Computed values

* SiH₂I₂ on the bare (101̄0) surface of wurtzite ZnO, 0.75 intact molecules per nm²: r²SCAN+rVV10 (remark: at best metastable, as a reacted form is lower in r2SCAN+rVV10) shortest bond from adsorbate I to surface Zn 2.87 Å, largest Δd(I-Si) on adsorption 0.025 Å, largest Δd(Si-H) on adsorption -0.002 Å